{"compound": "yttrium-doped HfO2 in the polar Pca2_1 phase, Y on 12.5% of cation sites with compensating V_O on 3.12% of O sites", "system": "Hf28Y4O62 SQS (one configuration), (111) film strained biaxially by 0%, collective polarization reversal, anions crossing the cation planes, Pbcm-mediated", "method": "r2SCAN+rVV10", "volume per cation site at the transition state [Å³]": 33.46, "calculated electronic band gap (at the transition state) [eV]": 3.9}
{"compound": "V_O near the SiO2/4H-SiC(1-100) interface", "system": "distance to interface 1 = 0.4 Å, in a-SiO2, Si coordination number 2", "method": "DFT-r2SCAN", "remark": "one site in one model; its rebonding leaves an atom further out short of a bond; involves a charge that breaks a bond of the interface's own; the same calculation in HSE06 missed its lab check", "U_eff (q = 0) [eV]": 2.28, "U_eff (q = -1) [eV]": 0.76}
{"compound": "gaseous FeBr(CO)3", "system": "name: bromotricarbonyliron", "method": "G0W0@ωB97X-D3(BJ)//ωB97X-D3(BJ)", "remark": "not checked against measurements; a ground state's spin is unsure", "E_B of occupied level 19 (numbered from the HOMO, degenerate levels grouped) [eV]": 20.0, "E_B of occupied level 20 (numbered from the HOMO, degenerate levels grouped) [eV]": 22.8, "E_B of occupied level 21 (numbered from the HOMO, degenerate levels grouped) [eV]": 35.8}
{"compound": "amorphous In-Ga-Zn-O (In:Ga:Zn = 1:4:1)", "system": "O atom (bonded to 3 Ga and 1 Zn; 3.95 Å from the defect) at interstitial H (charge +1; as a hydroxyl; nearest metals Ga at 2.4 Å, Zn at 2.5 Å, In at 2.6 Å, In at 2.8 Å and Zn at 3.4 Å)", "method": "HSE06 on r2SCAN geometries", "remark": "such values missed their lab check; a learned potential made the glass", "C_Q(¹⁷O) [MHz]": 3.55}
{"compound": "β-Ga2O3", "space_group": "C2/m", "system": "Fe on Ga's site next to Ge on Ga's site, in its lowest form at each charge", "method": "DD-r2SCAN", "remark": "the pair may not be bound; the supercell may bias an open shell's anisotropy; not checked against measurements", "minimum principal component of the elastic dipole tensor, charge state +2, Fermi level at the valence band maximum (positive for expansion) [eV]": -3.6, "median eigenvalue of P_ij for q = +2 and E_F = E_v (positive = lattice expansion) [eV]": -2.9, "largest elastic dipole eigenvalue at charge +2, Fermi energy at the valence-band maximum (positive if the lattice expands) [eV]": 2.8}
{"compound": "amorphous SiO2 (OH/Si = 1/6, modeled as Si36O75H6)", "system": "reaction Si-O + H2S → Si-SH + H-O of one molecule with one Si-O bond, transition state for attack on a representative 1.61 Å Si–O bond, attacked Si coordinated by 4 O, leaving O by 2 Si at 150° to that bond", "method": "r2SCAN+rVV10", "remark": "the glass is a bond-switching model", "imaginary wavenumber ν̃‡ with the spectator glass atoms fixed [cm-1]": 58, "interatomic distance from the attacked Si center to the leaving-group O [Å]": 2.01, "distance between the attacked Si and the S of the molecule [Å]": 2.29, "separation of the migrating hydrogen from the molecule-derived sulfur [Å]": 2.32, "distance d(O–H) between the leaving and transferred atoms [Å]": 0.99}
{"compound": "HfO2/SiO2 on Si0.75Ge0.25(001) strained to Si", "system": "added O atom (bonded to 1 H at 0.96 Å and 1 Si at 1.64 Å with an angle of 119°; 0.4 Å into the amorphous SiO2 from the Si0.75Ge0.25/SiO2 interface at the channel's upper face) at a Si dangling bond (backed by one Ge, one O and one Si) with added OH (charge 0; 0.2 Å into the amorphous SiO2 from the Si0.75Ge0.25/SiO2 interface at the channel's upper face) in a stack", "method": "HSE06 ΔSCF", "remark": "atoms' shifts narrowly missed their lab check; one small model of the interface; the alloy is an ordered stand-in", "shift in the oxygen 1s binding energy from its average in the interior of the amorphous SiO2 on the channel's upper face in the structure without the defect [eV]": -0.54}
{"compound": "Al2MgO4 spinel", "system": "interstitial tantalum atom", "method": "r2SCAN with HSE06 band edges", "remark": "a lower state may be missing; spin-orbit coupling matters here, and is left out; less sure for a partly filled d or f shell; the host's gap may be too narrow", "ε(+2/+1) − E_v [eV]": 5.61, "E_c − ε(+2/+1) [eV]": 1.57, "ε(+1/0) − E_v [eV]": 6.11, "E_c − ε(+1/0) [eV]": 1.07, "ε(0/-1) − E_v [eV]": 6.91, "E_c − ε(0/-1) [eV]": 0.28}